Calculated properties

Task: estimate the HSE06 hybrid DFT result for lanthanum magnesium titanium oxide (La2MgTiO6) in C2/m.
Answer: calculated smallest valence-to-conduction band separation at the same k-point 5.00 eV and calculated E_gap with SO coupling 4.97 eV